formula & method & remark & electronic reaction energy [eV] & reaction free energy with each gas at 1 bar (200 °C) [eV] & reaction free energy with each gas at 1 bar (300 °C) [eV] & reaction free energy with each gas at 1 bar (400 °C) [eV] \\
\hline
net deposition reaction MoCl$_5$ (g) + 5⁄4 N$_2$H$_4$ (g) -> Mo (s) + 5⁄4 N$_2$ (g) + 5 HCl (g) & RPBE//rev-vdW-DF2 & this method missed its lab check, putting depositions too far uphill & -0.02 & -3.11 & -3.63 & -4.15 \\